| compound | symmetry | case | theory | density of states within about 0.2 eV of the Fermi level [states/eV per atom] |
|---|---|---|---|---|
| PtSeTe | Cm | (010) facet, 7.8-Å-thick slab | r2SCAN | 0.512 |